Computed values

According to PBEsol, Ta2WCo9 (space group R3m) (uniaxial strain ∥ [11-20]: +0.75%) has a volume of 11.4 Å³ per atom.

According to LDA, lanthanum disilicide (space group I4/mmm) has a volume of 24.0 Å³ per atom.

According to PW91, BaCaTi2O6 (space group Pm) has a volume of 12.6 Å³ per atom.

According to PBE, InAlPSb (space group Pmm2) (-0.75% biaxial strain in the (010) plane) has a volume of 27.5 Å³ per atom.